DFT (PBE) run on kagome LuMn6Sn6 (P6/mmm), no spin finished: calculated band gap = 0.00 eV
DFT (PBE) run on PdNiSn2 (Pmc21) finished: mean density of states in a window of roughly ±0.2 eV centred on E_F = 0.273 states/eV per atom